| Crystal | Space group | System | expt. | Method | Remark | Result |
|---|---|---|---|---|---|---|
| ordered Hg₀.₅Zn₀.₅S(10-10) surface | P6₃mc | 3.4 Å thick | - | PBEsol | - | E_surf 0.2 J/m^2 |
| calcium nitride hydride(10-10) surface | P-3m1 | 9.0 Å thick | - | HSE06@PBE | - | computed direct band gap 2.270 eV |
| nickel thiophosphate | C2/m | neutral S on the Ni site (S_{Ni}), 30-atom cell, chemical potentials of the pure elements | - | r2SCAN+rVV10 | doubtful: it includes the strain energy of another functional's geometry | formation enthalpy 3.5 eV |
| trisodium vanadate | I-42m | vanadium-site Sn (Sn_{V}), substituted fraction x = 1/4 | - | PBE+U | - | net spin magnetic moment per cell 1 μ_B; highest spin magnetic moment among all atomic sites 0.164 μ_B |
| Fe₃Gd | R-3m | - | a = 5.157, c = 24.7 Å (rhombohedral) | PBEsol | - | D_calc 9.483 g/cc; average nearest-neighbor distance 2.526 angstrom; a 4.977 angstrom; c-axis lattice parameter 23.86 angstrom; average distance from Gd to its 16 nearest neighbors 3.008 angstrom |
| Al₄CuRu(101) surface | P4/mmm | 10.0 Å thick | - | LDA | - | electron work function 4.3 eV |
| AgLi | - | (001)-cut slab, approx. thickness 9 Å, Cd instead of the outermost Ag | - | PBEsol | - | electron work function 3.4 eV |
| Al₂GaTi₃ | P2/m | - | - | LDA | doubtful: it includes the strain energy of another functional's geometry | enthalpy of formation -0.4 eV per atom |
| ordered LiMg₀.₅Cd₀.₅(110) surface | Fm-3m | 11.8 Å thick | - | PW91 | - | electron work function 3.7 eV |
| molybdenum sulfide selenide | P-3m1 | nanosheet, 2-layer slab | - | HSE06@PBE | - | ionization energy 6.0 eV |
| NbTaLiNaO₆ | R3 | Li-site Mg (Mg_{Li}), substituted fraction x = 1/4 | - | PBEsol | doubtful | net spin magnetic moment per cell 0.246 μ_B; highest spin magnetic moment among all atomic sites 0.044 μ_B |
| TaSeTe | R3m | - | - | PBE+D3(BJ) | - | a 3.523 angstrom; c-axis lattice parameter 19.53 angstrom; D_calc 9.193 g/cc; average nearest-neighbor distance 2.658 angstrom; average interlayer spacing 6.511 angstrom |